Computed values

C at an interstitial site near the interface between (1-100)-oriented 4H-SiC and its SiO2 overlayer, amorphous SiO2 side of interface 2, depth 1.0 Å, bound to 1 C and 3 Si in the +2 charge state, 1 C and 2 Si in the -2 state | HISS (remark: one site in one model; one charge is only metastable; includes a wider rearrangement of the stack; the defect moves or rebonds away from this site; not converged with the cell's size; the same calculation in HSE06 missed its lab check) | position of the 0/-1 charge transition level relative to the valence-band maximum of 4H-SiC 4.40 eV